At the GGA-PBEsol level, a substitutional Cu impurity at the Zn site in MgZnO₂ [P4/mmm] (-1.5% (001) epitaxial strain, dopant fraction 1/8) shows a lattice parameter a of 2.959 Å, a unit cell dimension c of 4.318 Å, a mean distance between the dopant and its 6 nearest neighbours of 2.115 Å and a relative variation of the volume per atom of 0.526 %.